crystal  case  method  remark  initial-state ΔBE(Ga 1s) vs. the Ga mean in the defect-free film [eV]  Ga 1s binding energy shift without final-state effects, relative to the same atom in the absence of the defect [eV]
melt-quenched amorphous InGaZnO4 (quench rate 270 K/ps)  Ga atom (bonded to 4 O; 2.78 Å from the defect) at interstitial H (charge -1; as a hydroxyl; nearest metals Ga at 2.2 Å, Ga at 2.3 Å, Ga at 2.6 Å, Zn at 2.7 Å and Ga at 2.8 Å)  r²SCAN  not checked against measurements; a learned potential made the glass; metals trap two of the electrons, and in HSE06 such forms are almost never as stable as charge +1; includes a lasting rearrangement of the glass; without the cell's charged background, about 0.2 eV higher per unit of positive charge; with the core hole its sign may differ  0.61  0.30